DFT results

r²SCAN+rVV10 run on methylated amorphous SiO2 (a model of SiOCH), with 2.8 Si-CH3 and 1.4 OH per nm², reaction O-H* + Ru(dmbd)(CO)3 → O-Ru(CO)3(dmbd·H)* (Ru(dmbd)(CO)3 = tricarbonyl(2,3-dimethylbutadiene)ruthenium), 1.45 nm² cell (remark: one patch of a glass that a learned potential made; the slab may have a lower form) finished: dTS(H–C) of the bond formed in the reaction = 1.22 angstrom, dTS(Ru–O) of the bond formed in the reaction = 2.97 angstrom, O–H separation at the saddle point for the bond that breaks = 1.56 angstrom, lower bound on the imaginary frequency of the transition state = 151 1/cm, ZPE contribution to the energy of the transition state measured from the separated reactants = -0.04 eV
r²SCAN with semicore states run on amorphous In-Zn-O with In:Zn = 2:1, In atom (bonded to 5 O at 2.06 to 2.24 Å), quenched, defect-free, sample ID 2 (remark: such values missed their lab check, which had only other elements; a learned potential made the glass) finished: ¹¹⁵In NQCC (C_Q) = -86 MHz
DFT (r2SCAN) run on β-Si3N4 (space group No. 176), vacancy–phosphorus defect pair (Vac_N–P_Si), +2 charge state, on the nitrogen site with 3 silicon neighbors between 1.73 and 1.74 Å (remark: the vacancy's electrons may be shared out unevenly) finished: QTAIM charge of a single N atom 2.1 Å away from the defect centre = -2.22 e, ⟨q_Bader⟩ over 2 N atoms at 2.2 Å from the defect centre = -2.20 e, QTAIM charge of a single Si atom 2.2 Å away from the defect centre = 2.69 e, ⟨q_Bader⟩ over 2 N atoms at 2.9 Å from the defect centre = -2.29 e, QTAIM charge of a single N atom 3.0 Å away from the defect centre = -2.31 e, QTAIM charge of a single Si atom 3.1 Å away from the defect centre = 3.09 e
LAK on r²SCAN geometries run on amorphous InGaZnO4, O atom (bonded to 1 In, 2 Ga and 1 Zn; 2.68 Å from the defect) at an O vacancy holding two H (charge 0; as two H on metals; the missing O was bonded to 2 Ga and 1 Zn; nearest metals Ga at 1.9 Å, Zn at 2.1 Å, Ga at 2.5 Å, Ga at 3.1 Å and Zn at 3.4 Å) (remark: such values missed their lab check; a learned potential made the glass) finished: C_Q(¹⁷O) = 2.84 MHz
LAK on r²SCAN geometries run on amorphous In-Ga-O with In:Ga = 1:2, O atom (bonded to 2 In and 2 Ga; 2.73 Å from the defect) at an O vacancy holding two H (charge 0; as two H on metals; the missing O was bonded to 4 Ga; nearest metals Ga at 1.6 Å, Ga at 2.1 Å, Ga at 2.3 Å, Ga at 2.3 Å and Ga at 3.2 Å) (remark: such values missed their lab check; a learned potential made the glass) finished: C_Q(¹⁷O) = -1.67 MHz
scalar-relativistic CCSD(T) run on free pair of neutral neon and tin atoms, energy: CM frame, scattering: classical, potential: repulsive part, state: lowest found (remark: not checked against measurements) finished: σm at 100 eV = 3.46 Å², σm at 300 eV = 2.07 Å², σm at 1000 eV = 1.01 Å², σm at 3000 eV = 0.473 Å²
r²SCAN+rVV10 run on single Rh atom on freestanding pristine monolayer HfSe2 in the 1T phase (remark: not checked against measurements; may not be converged) finished: barrier to cross the sheet from its landing position = 1.55 eV
PBE0-D3(BJ) run on gas-phase reaction InCl2(NiPr2) → InCl2(NHiPr) + propene (remark: not checked against measurements) finished: single-step barrier height in enthalpy at 298 K = 249.1 kJ mol⁻¹, ΔS‡ (298 K, 1 bar), one step = 0 J/(mol K)
hybrid DFT (HSE06) run on 4H-SiC (space group No. 186), phosphorus–fluorine defect pair (P_Si–F_C), 4H polytype, charge +1, spin 1/2, on the hexagonal site of Si and the quasi-cubic site of C, about C1 symmetry, nucleus: P with 3 C at 1.84 to 1.87 Å, part of the defect, 3.23 Å from the atom with the most spin (remark: the isotropic part lacks core polarization) finished: ³¹P isotropic hyperfine interaction a_iso = 583 MHz, ³¹P anisotropic hyperfine coupling constant b (A∥ = a + 2b) = 31.4 MHz
r²SCAN+rVV10 run on free-standing (010) slab of polar orthorhombic (Pca21) HfO2 with 4 cation layers, polar along c, each face carrying 2 × 2 F in place of 2 O per 26 Å² (remark: not checked against measurements; it may have no barrier to the lower form; only metastable) finished: average Bader charge on the cations of cation plane 1, counting from the surface of higher vacuum energy = 2.71 e, average Bader charge on the cations of cation plane 2, counting from the surface of higher vacuum energy = 2.66 e, average Bader charge on the cations of cation plane 3, counting from the surface of higher vacuum energy = 2.67 e, average Bader charge on the cations of cation plane 4, counting from the surface of higher vacuum energy = 2.75 e
HSE06 on r²SCAN geometries run on a-InGaZnO (In:Ga:Zn = 5:1:6), In atom (neighbours O at 2.05, 2.14, 2.26 and 2.33 Å; nearest metal Zn at 2.76 Å; 2.83 Å from the defect) with the most spin in its sphere at an O vacancy holding one H (charge 0; as H on metal; the missing O was bonded to 3 In and 1 Zn; nearest metals Zn at 1.9 Å, In at 2.5 Å, Zn at 2.6 Å, In at 2.6 Å and In at 2.8 Å) (remark: a learned potential made the glass; the structure isn't a minimum in HSE06; it may ionize in a larger cell; this form is never the stable one in HSE06) finished: s-orbital spin population in the atom's PAW sphere = 0.118 electrons, spin-up minus spin-down p occupancy of the atom's PAW sphere = 0.041 electrons, d-orbital spin population in the atom's PAW sphere = 0.007 electrons
scalar-relativistic LDA run on free pair of neutral bromine and tantalum atoms, different orbitals for different spins, lowest state found (remark: unlike r2SCAN's) finished: number of unpaired electrons (nα − nβ) at r = 2 Å = 2, number of unpaired electrons (nα − nβ) at r = 2.2 Å = 2
r²SCAN+rVV10 run on bare NiAl (110) substrate, surface Al atom (bonded to 6 Ni and 3 Al, and to S of the adsorbate; 0.1 Å above the adsorbate-free surface's top heavy atom) beside intact adsorbed COS, surface coverage 1.08 nm⁻² (remark: at best metastable, as a reacted form is lower) finished: min. Al-Ni bond distance = 2.40 angstrom, largest bond length d(Al–Ni) = 2.60 angstrom, shortest Al–Al bond length = 2.85 angstrom, largest bonded Al–Al distance = 2.92 angstrom, r(Al_surf–S_ads) = 2.35 angstrom
ωB97X-D3(BJ) run on gaseous IrCp2⁻, singlet, anion of: bis(cyclopentadienyl)iridium finished: Ir partial atomic charge (Hirshfeld) = 0.07 e, least positive Hirshfeld charge on one cyclopentadienyl ligand = -0.64 e, most positive Hirshfeld charge on one cyclopentadienyl ligand = -0.43 e
RPBE//rev-vdW-DF2 run on surface reaction CHNH2(ads) → CNH2(ads) + H(ads) on ScSi(010) with mixed Sc/Si termination (c < a < b) (remark: the program warned about an electronic state) finished: activation barrier relative to the adsorbed reactant = 1.04 eV
transition-state theory on r²SCAN+rVV10 with PBEsol's prefactor run on isolated Cu atom on Ru(0001) precovered with 1/4 monolayer of N (remark: not checked against measurements; the slab's magnetism may be an artefact; the added element's arrangement is assumed; only a scale, as the barrier is under 3 kT) finished: single-path hopping rate in the most favorable direction at 400 °C = 1.5e+11 s⁻¹